compound, case, theory, remark, result
"hydroxylated m-HfO2(-111) (2.3 terminal OH/nm², 2.3 bridging OH/nm²)", "reaction [C4H9S]* + HfCl4 → Cl* + [C4H9S]HfCl3* at a full inhibitor layer of butanethiol (bound by BuSH + OH* → C4H9S* + H2O; 3.8 per nm²), 1.31 nm² cell, gas at 10 Pa", transition-state theory on r2SCAN+rVV10, "not checked against measurements; from a constrained structure, not a true saddle; in the adsorbed product the ligand only bridges to the surface; the product can fall back, so it assumes a further step that takes 1 s; the top may be a constrained point on the way into the layer; the top of the way in, as none of the reaction's own was located; with estimated vibrations", "log10 of net reaction events per site per second at 150 °C, disregarding competing reactions 1.9; log10 of net reaction events per site per second at 250 °C, disregarding competing reactions 1.2; log10 of net reaction events per site per second at 350 °C, disregarding competing reactions -1.0"
TiN(100) (clean surface), "reaction MoCl5 → MoCl5* (between the inhibitors) at a full inhibitor layer of 1,2-ethanedithiol (bound by ethanedithiol → C2H5S2* + ½ H2; 3.4 per nm²), 1.78 nm² cell, gas at 10 Pa", transition-state theory on r2SCAN+rVV10, "not checked against measurements; from a constrained structure, not a true saddle; its electronic state is in doubt; other bonds change too; the adsorbed precursor is ionized, so this holds only at about one per cell; the inhibitors move aside, over an unknown barrier; the product can fall back, so it assumes a further step that takes 1 s; the reference layer relaxed to a lower form; the top may be a constrained point on the way into the layer; with estimated vibrations", "log10 of net reaction events per site per second at 250 °C, disregarding competing reactions 4.1; log10 of net reaction events per site per second at 400 °C, disregarding competing reactions 4.1; log10 of net reaction events per site per second at 550 °C, disregarding competing reactions 2.9"